DFT results

We ran DFT (LDA) on LiGaSe2 (I-42d) (remark: without LO-TO splitting) and found that its highest-frequency Γ mode without LO–TO splitting is 364 1/cm.